First-principles data

ωB97X-D3(BJ) gives the gas-phase ligand exchange Ni(acac)2 + SiH3N(CH3)2 → Ni(N(CH3)2)(acac) + SiH3OC(CH3)(CHC(CH3)(O)) (acac: acetylacetonate) a d(Ni–N) of the new bond in the first product of 1.79 Å, a Mayer bond order (MBO) of the newly formed Ni–N bond in the first product of 1.06 and a Ni Hirshfeld charge (first product) of 0.32 e.
ωB97X-D3(BJ) predicts that the gas-phase silylation Ni(Me-amd)2 + Si2H6 → Ni(Me-amd)(SiH3) + SiH3N(C(CH3)(NCH3))(CH3) (Me-amd: N,N'-dimethylacetamidinate) has a d(Ni-N) for the reacting bond of reactant 1 of 1.92 Å, a Mayer bond order (MBO) of the reactive Ni–N bond in the first reactant of 1.21, a Ni partial charge in the first reactant (Hirshfeld scheme) of 0.18 e, a reacting Si–Si bond distance in reactant 2 of 2.33 Å, a Mayer bond order of the reacting Si–Si bond in the second reactant of 0.95 and a Hirshfeld charge of the reacting Si atom in the second reactant of 0.2 e.